First-principles data

titanium vanadium nitride TiVN2 (P4/mmm, #123), neutral vacancy on the N sublattice by r²SCAN => change in total cell magnetization due to one vacancy 0.00 Bohr magnetons
double perovskite La2ZnPtO6, neutral vacancy on the O sublattice by r²SCAN => change in total cell magnetization due to one vacancy 0.00 Bohr magnetons
lanthanum tin nitride La3SnN2 (Pmmn, #59), neutral vacancy on the N sublattice by r²SCAN => change in total cell magnetization due to one vacancy 0.00 Bohr magnetons
Ag2HgGeTe4 (I-4, #82), neutral vacancy on the Ag sublattice by r2SCAN+rVV10 => change in total cell magnetization due to one vacancy 0.00 Bohr magnetons